DFT results

LDA gives a sheet of PbBrI [R3m] (1 layer) a cleavage energy of 0.14 J/m2.

PET-OMat-S (machine-learned potential) gives a trigonal AgCu2(10-10) slab [P-3m1, no. 164] (thickness t = 4.7 Å) a surface energy of 1.15 J/m2.

LDA predicts that a Hg atom occupying an Ag lattice site in tetragonal LiAgCl2 [I41/amd, no. 141] (on 1 of 8 sublattice sites) has a substitution energy of 0.67 eV.

PBEsol gives a monoclinic Pt2Ni3(100) slab [C2/m, no. 12] (thickness t = 3.7 Å) a density of states within about 0.2 eV of the Fermi level of 1.919 states/eV per atom, a spin polarisation near the Fermi level of -73.79 % and a largest spin moment on one atom of 0.878 μB.

TPSS gives a zinc-blende GaSb(110) slab (thickness t = 13.2 Å) an electron affinity of 4.05 eV. In experiments on it, the electron affinity is 4.06 eV (single crystal, (110) face, photoelectric threshold minus gap).

HSEsol predicts that an ilmenite-type ZnTiO3(0001) slab (thickness t = 4.6 Å) has an ionization energy of 6.97 eV.

rVV10 predicts that SnGeBi4Te8 [P-1] has a lattice constant a of 4.471 Å, a lattice constant b of 7.757 Å, a lattice constant c of 14.28 Å, a density of 6.984 g/cm³, a mean distance to the nearest neighbour of 3.109 Å and a mean spacing of the layers of 14.04 Å.

PBE+D3(BJ) gives an atomically thin sheet of rhombohedral ordered In0.5Ga0.5Se [R3m, no. 160] (3 layers thick) (remark: doubtful) an electron affinity of 4.39 eV.

LAK predicts that HfNbCN [R3m] has a density of states within about 0.4 eV of the Fermi level of 0.307 states/eV per atom.

PBE+D3 predicts that a trigonal ordered Mg0.5Zn0.5O(11-20) slab [P3m1, no. 156] (thickness t = 8.2 Å) has an ionization energy of 5.46 eV.

PET-OMat-S (machine-learned potential) gives monoclinic In3P2As [Pm, no. 6] a shear modulus (Hill average) of 29.34 GPa and a Young's modulus (Hill average) of 74.52 GPa.

rev-vdW-DF2 gives a pyrite-type PdSe2(001) slab (thickness t = 6.3 Å) (remark: doubtful: it includes the strain energy of another functional's geometry) a surface energy of 0.47 J/m2.

PBEsol predicts that a Pt atom occupying a Pd lattice site in orthorhombic PdAu2In3 [Cmmm, no. 65] (on 1 of 6 sublattice sites) has a density of states within about 0.4 eV of the Fermi level of 0.370 states/eV per atom.

r2SCAN+D3(BJ) gives monoclinic BiSb3Se3Te3 [Cm, no. 8] a mean spacing of the layers of 10.07 Å.

PBE predicts that a neutral Pb-site vacancy in matlockite PbFCl (24-atom supercell, referenced to the pure elements) (remark: doubtful) has a defect formation energy of 5.33 eV.

PBEsol predicts that orthorhombic Al3AsPSb [C2221, no. 20] (remark: doubtful) has a mean electron mass of 0.34 m_e.

MACE-MPA-0 (machine-learned potential) predicts that cubic NiIr3 [Pm-3m, no. 221] has an energy of formation of 0.07 eV/atom.

vdW-DF-cx gives a neutral O-site vacancy (next to 1 I and 1 Mg) in trigonal MgI2O6 [P3, no. 143] (27 atoms per supercell) a calculated widest gap near the Fermi level of 1.628 eV and a calculated gap between filled and empty levels of 1.628 eV.

r2SCAN gives rhombohedral ordered Sr0.2Ca0.8S [R-3m, no. 166] a calculated smallest direct gap of 3.477 eV.

r2SCAN+D3(BJ) predicts that an atomically thin sheet of tetragonal LiOH [P4/nmm, no. 129] (4 layers thick) has an electron affinity of 0.60 eV.

PET-MAD-S 1.6 (machine-learned potential) predicts that Mg2Hg2STe3 [Pmm2] has a volume of 31.8 Å³/atom.

PBE predicts that a neutral Si-site vacancy (next to 3 Ge, 2 Si, 1 Ta and 4 W) in monoclinic Ta2W3Ge5Si5 [Cm, no. 8] (45-atom supercell, referenced to the pure elements) (remark: doubtful: it includes the strain energy of another functional's geometry) has a defect formation energy of 2.01 eV.

PBEsol predicts that a neutral Li antisite on the As site in tetragonal LiMnAs [P4/nmm, no. 129] (24 atoms per supercell) has a mean outward shift of the defect site's first shell of neighbours of 0.087 Å and a largest shift of a host atom of 0.239 Å.

PBE gives tetragonal NbTe4 [P4/mcc, no. 124] an elastic constant C44 of 12.73 GPa, a Poisson's ratio (Hill average) of 0.244, a longitudinal speed of sound in a polycrystal of 3.017 km/s, a transverse speed of sound in a polycrystal of 1.756 km/s and an elastic Debye temperature of 185.9 K.